First-principles data

When the initial uptake of (cyclopentadienyl)tris(dimethylamido)hafnium with no inhibitor on bare Cu(111) versus hydroxylated wurtzite ZnO(0001), with 5.6 bridging OH per nm² (at 10 Pa precursor) is calculated with transition-state theory on rev-vdW-DF2//r²SCAN+rVV10 (no better than guessing on published processes) (remark: this method missed its lab check on sticking probabilities; first steps on ideal surfaces, not a film's selectivity; this approach missed its lab check on selectivity; uptake on Cu(111) may be too high), the log10 of the Cu(111)/ZnO uptake rate ratio at 150 °C is -1.6, the log10 of the Cu(111)/ZnO uptake rate ratio at 250 °C is -2.5 and the log10 of the Cu(111)/ZnO uptake rate ratio at 350 °C is -3.1.